First-principles data

hybrid DFT (HSE06) gives Cr2NbSeS5 (No. 8) a computed energy band gap of 0.00 eV.

DFT (PBEsol) predicts that the (001) face of Pd2MgAs (No. 63) (slab thickness = 3.6 Å) has an E_vac − EF of 4.46 eV.

DFT-LDA predicts that Zn2MgSrGe2 (No. 164) (remark: doubtful: it includes the strain energy of another functional's geometry) has a heat of formation of -0.34 eV per atom.

DFT (PBEsol) gives neutral V_Co in ZnCo2Zr (No. 123) (supercell size: 32 atoms) a D(E) averaged from about 0.4 eV below to about 0.4 eV above EF of 0.457 states/eV per atom.